Calculated properties

Task: estimate the r2SCAN-D4//ωB97X-D3(BJ) result for the gas-phase dissociation Ga(acac) → Ga + acac (acac: acetylacetonato) (remark: not checked against measurements).
Answer: dissociation energy at 0 K 4.32 eV

Q: What does PBE0-D3(BJ)//ωB97X-D3(BJ) give for the gas-phase dissociation OsI → Os + I (remark: not checked against measurements)?
A: The dissociation energy at 0 K is 2.58 eV.

Task: estimate the B2GP-PLYP-D3(BJ)//ωB97X-D3(BJ) result for the gas-phase dissociation TeHEt → TeH + C2H5 (remark: not checked against measurements).
Answer: dissociation energy at 0 K 2.09 eV

Q: What does B2GP-PLYP-D3(BJ)//ωB97X-D3(BJ) give for the gas-phase dissociation Ti(NMe2) → Ti + NMe2 (remark: not checked against measurements; a ground state's spin is unsure)?
A: The dissociation energy at 0 K is 2.74 eV.

Task: estimate the r2SCAN-D4//ωB97X-D3(BJ) result for the gas-phase dissociation SnH(OMe) → Sn(OMe) + H (remark: not checked against measurements).
Answer: dissociation energy at 0 K 2.61 eV

Q: What does PBE0-D3(BJ)//ωB97X-D3(BJ) give for bond scission in a free In(O₂CH)₂ molecule to form In(O₂CH) and O₂CH (remark: not checked against measurements)?
A: The dissociation energy at 0 K is 2.08 eV.

Q: What does ωB97M-V//ωB97X-D3(BJ) give for the gas-phase dissociation WCl5(PMe3) → WCl5 + PMe3 (remark: not checked against measurements)?
A: The dissociation energy at 0 K is 1.53 eV.

Task: estimate the ωB97M-V//ωB97X-D3(BJ) result for the dissociation of SiOF₂ into SiF₂ and O in the gas phase (remark: not checked against measurements).
Answer: dissociation energy at 0 K 5.09 eV

Task: estimate the ωB97M-V//ωB97X-D3(BJ) result for the gas-phase dissociation ZrCl4(OMe2) → ZrCl3(OMe2) + Cl (remark: not checked against measurements).
Answer: dissociation energy at 0 K 4.68 eV

Task: estimate the PBE0-D3(BJ)//ωB97X-D3(BJ) result for the dissociation of GeBr₂I into GeBrI and Br in the gas phase (remark: not checked against measurements).
Answer: dissociation energy at 0 K 1.71 eV

Q: What does PBE0-D3(BJ)//ωB97X-D3(BJ) give for the gas-phase dissociation HfCl(NMe2) → Hf(NMe2) + Cl (remark: not checked against measurements; the spin-orbit correction may lower a closed shell slightly too much)?
A: The dissociation energy at 0 K is 5.17 eV.

Task: estimate the ωB97M-V//ωB97X-D3(BJ) result for the reaction InBr(g) → In(g) + Br(g) (remark: not checked against measurements).
Answer: dissociation energy at 0 K 3.78 eV

Q: What does ωB97M-V//ωB97X-D3(BJ) give for the dissociation of GeCl₂I into GeClI and Cl in the gas phase (remark: not checked against measurements)?
A: The dissociation energy at 0 K is 2.07 eV.

Q: What does CCSD(T)//ωB97X-D3(BJ) give for bond scission in a free PH(OH) molecule to form PH and OH (remark: not checked against measurements)?
A: The dissociation energy at 0 K is 3.74 eV.

Task: estimate the CCSD(T)//ωB97X-D3(BJ) result for the gas-phase dissociation AlCpCl → AlCp + Cl (remark: not checked against measurements).
Answer: dissociation energy at 0 K 2.70 eV

Task: estimate the ωB97M-V//ωB97X-D3(BJ) result for the gas-phase dissociation Co(OAc)2 → Co(OAc) + OAc (remark: not checked against measurements).
Answer: dissociation energy at 0 K 4.88 eV

Task: estimate the B2GP-PLYP-D3(BJ)//ωB97X-D3(BJ) result for the gas-phase dissociation HfI(NMe2)2 → HfI(NMe2) + NMe2 (remark: not checked against measurements).
Answer: dissociation energy at 0 K 4.01 eV

Task: estimate the ωB97M-V//ωB97X-D3(BJ) result for the gas-phase dissociation ZnCl(acac) → ZnCl + acac (acac: acetylacetonato) (remark: not checked against measurements).
Answer: dissociation energy at 0 K 4.13 eV

Task: estimate the ωB97M-V//ωB97X-D3(BJ) result for the gas-phase dissociation La(OMe)2 → La(OMe) + OCH3 (remark: not checked against measurements).
Answer: dissociation energy at 0 K 4.53 eV

Task: estimate the B2GP-PLYP-D3(BJ)//ωB97X-D3(BJ) result for the gas-phase dissociation Ru(CO)2(PMe3) → Ru(CO)2 + PMe3 (remark: not checked against measurements).
Answer: dissociation energy at 0 K 2.15 eV

Q: What does ωB97M-V//ωB97X-D3(BJ) give for the gas-phase dissociation Rh(EtCp)(CO)2 → Rh(EtCp)(CO) + CO (remark: not checked against measurements; far from the other functionals; a ground state's spin is unsure)?
A: The dissociation energy at 0 K is 2.10 eV.

Task: estimate the ωB97M-V//ωB97X-D3(BJ) result for the gas-phase dissociation Hmmp → CH3OCH2C(CH3)OH + CH3 (parent molecule: 1-methoxy-2-methyl-2-propanol) (remark: not checked against measurements).
Answer: dissociation energy at 0 K 3.62 eV

Q: What does r2SCAN-D4//ωB97X-D3(BJ) give for the gas-phase dissociation Ni(CNMe) → Ni + CNMe (CNMe: methyl isocyanide) (remark: not checked against measurements; the double hybrid and the other functionals disagree; an electronic state is unsure)?
A: The dissociation energy at 0 K is 1.92 eV.

Task: estimate the r2SCAN-D4//ωB97X-D3(BJ) result for the gas-phase dissociation W(tBu)F5 → W(tBu)F4 + F (remark: not checked against measurements).
Answer: dissociation energy at 0 K 4.59 eV

Task: estimate the B2GP-PLYP-D3(BJ)//ωB97X-D3(BJ) result for the dissociation of IrClBr into IrBr and Cl in the gas phase (remark: not checked against measurements).
Answer: dissociation energy at 0 K 3.86 eV

Task: estimate the ωB97M-V//ωB97X-D3(BJ) result for the gas-phase dissociation MoCl2Br3 → MoCl2Br2 + Br (remark: not checked against measurements).
Answer: dissociation energy at 0 K 0.97 eV

Q: What does PBE0-D3(BJ)//ωB97X-D3(BJ) give for the gas-phase dissociation Ru(allyl)(cod) → Ru(cod) + allyl (cod: 1,5-cyclooctadiene) (remark: not checked against measurements)?
A: The dissociation energy at 0 K is 2.73 eV.

Task: estimate the r2SCAN-D4//ωB97X-D3(BJ) result for the gas-phase dissociation AlMe(NMe2)2 → Al(NMe2)2 + CH3 (remark: not checked against measurements).
Answer: dissociation energy at 0 K 3.30 eV

Task: estimate the PBE0-D3(BJ)//ωB97X-D3(BJ) result for the gas-phase dissociation HfCp2(OH)2 → HfCp(OH)2 + Cp (remark: not checked against measurements).
Answer: dissociation energy at 0 K 3.58 eV

Q: What does r2SCAN-D4//ωB97X-D3(BJ) give for the gas-phase dissociation AlMeCl → AlMe + Cl (remark: not checked against measurements)?
A: The dissociation energy at 0 K is 3.94 eV.

Task: estimate the CCSD(T)//ωB97X-D3(BJ) result for the gas-phase dissociation EtCHO → CH3CHCHO + H (parent molecule: propanal) (remark: not checked against measurements).
Answer: dissociation energy at 0 K 3.84 eV

Q: What does CCSD(T)//ωB97X-D3(BJ) give for the gas-phase dissociation SnMe(OMe) → SnMe + OCH3 (remark: not checked against measurements)?
A: The dissociation energy at 0 K is 3.45 eV.